DFT results

Q: What does r2SCAN molecular dynamics give for the recoil ejection of F from the surface of (2×1)-reconstructed silicon (100) surface with one fluorine atom bonded to each dimer atom (kick 50° from the outward normal at a random open azimuth to the F atom, which has 1 F-Si bond to the surface and is outermost, 1.18 nm² cell at 0 K) (remark: this method missed its lab check on differences between elements' cohesive energies; from the kinematics of one elastic head-on hit from behind, so not a sputtering threshold)?
A: The minimum incident He ion energy to reach the recoil threshold is 15.2 eV, the minimum incident Ne ion energy to reach the recoil threshold is 8.76 eV, the minimum incident Ar ion energy to reach the recoil threshold is 10.0 eV, the minimum incident Kr ion energy to reach the recoil threshold is 14.5 eV, the minimum incident Xe ion energy to reach the recoil threshold is 19.8 eV and the minimum incident electron energy to transfer the threshold recoil energy is 70.8 keV.

Q: What does r2SCAN molecular dynamics give for the recoil ejection of F from the surface of Si0.5Ge0.5(100)-(2×1), with one H on each dimer atom, then modified (added HF: 0.8 per nm²) (kick along the outward normal to the F atom, which has 1 F-Si bond to the surface and lies 0.76 Å below the highest atom, 1.22 nm² cell at 0 K) (remark: not checked against measurements; from the kinematics of one elastic head-on hit from behind, so not a sputtering threshold)?
A: The minimum incident He ion energy to reach the recoil threshold is 14.1 eV, the minimum incident Ne ion energy to reach the recoil threshold is 8.12 eV, the minimum incident Ar ion energy to reach the recoil threshold is 9.28 eV, the minimum incident Kr ion energy to reach the recoil threshold is 13.5 eV, the minimum incident Xe ion energy to reach the recoil threshold is 18.4 eV and the minimum incident electron energy to transfer the threshold recoil energy is 66.0 keV.

Q: What does r2SCAN molecular dynamics give for the recoil ejection of Cl from the surface of chlorinated monoclinic HfO2(-111), with 2.3 terminal Cl and 6.9 bridging Cl per nm² (kick along the outward normal to the Cl atom, which has 2 Cl-Hf bonds to the surface and lies 0.69 Å below the highest atom, 1.31 nm² cell at 0 K) (remark: not checked against measurements; from the kinematics of one elastic head-on hit from behind, so not a sputtering threshold)?
A: The minimum incident He ion energy to reach the recoil threshold is 17.1 eV, the minimum incident Ne ion energy to reach the recoil threshold is 6.73 eV, the minimum incident Ar ion energy to reach the recoil threshold is 6.24 eV, the minimum incident Kr ion energy to reach the recoil threshold is 7.44 eV, the minimum incident Xe ion energy to reach the recoil threshold is 9.29 eV and the minimum incident electron energy to transfer the threshold recoil energy is 92.2 keV.

Task: estimate the r2SCAN molecular dynamics result for the recoil ejection of O from the surface of initially clean TiN(100) with 5.6 O atoms added per nm² (kick along the outward normal to the O atom, which has 2 O-Ti bonds to the surface and is outermost, 0.71 nm² cell at 0 K) (remark: not checked against measurements; from the kinematics of one elastic head-on hit from behind, so not a sputtering threshold).
Answer: minimum incident He ion energy to reach the recoil threshold 15.0 eV, minimum incident Ne ion energy to reach the recoil threshold 9.75 eV, minimum incident Ar ion energy to reach the recoil threshold 11.8 eV, minimum incident Kr ion energy to reach the recoil threshold 17.9 eV, minimum incident Xe ion energy to reach the recoil threshold 24.8 eV and minimum incident electron energy to transfer the threshold recoil energy 65.9 keV

Q: What does r2SCAN molecular dynamics give for the recoil ejection of Mo from the surface of (110)-oriented molybdenum with 4.8 × 10¹⁴ hydrogen atoms/cm² added to its bare surface (kick along the outward normal to the Mo atom, which has 10 Mo-Mo and 2 Mo-H bonds to the surface and lies 1.10 Å below the highest atom, 0.84 nm² cell at 0 K) (remark: this method missed its lab check on differences between elements' cohesive energies; it passes close to another atom; from the kinematics of one elastic head-on hit from behind, so not a sputtering threshold)?
A: The minimum incident He ion energy to reach the recoil threshold is 50.8 eV, the minimum incident Ne ion energy to reach the recoil threshold is 13.6 eV, the minimum incident Ar ion energy to reach the recoil threshold is 9.42 eV, the minimum incident Kr ion energy to reach the recoil threshold is 7.85 eV, the minimum incident Xe ion energy to reach the recoil threshold is 8.01 eV and the minimum incident electron energy to transfer the threshold recoil energy is 270 keV.